r2SCAN+rVV10 predicts that a top Ga atom (originally bonded to 5 F) carrying 1 hfac (the surface has 1 F fewer) on 5-fold site on the GaF3(01-12) surface (surface area of 2.01 nm² per cell) has a Bader charge of the Ga atom of 2.24 e, a total Bader charge of the ligands of -0.65 e, an outward displacement of the Ga atom of 0.20 Å, a length of the Ga atom's shortest bond to the surface of 1.86 Å and a number of the Ga atom's remaining bonds to the surface of 5.
r2SCAN+rVV10 gives a top Ga atom (originally bonded to 3 F and 2 O) carrying 2 Br (the surface has 2 F fewer) on fluorinated β-Ga2O3(010) with 11.6×10¹⁴ F/cm² (surface area of 1.37 nm² per cell) (remark: a state may be metastable; the surface is metastable, as it has a lower form) a Bader charge of the Ga atom of 1.85 e, a total Bader charge of the ligands of -0.86 e, an outward displacement of the Ga atom of 0.07 Å, a length of the Ga atom's shortest bond to the surface of 1.85 Å and a number of the Ga atom's remaining bonds to the surface of 3.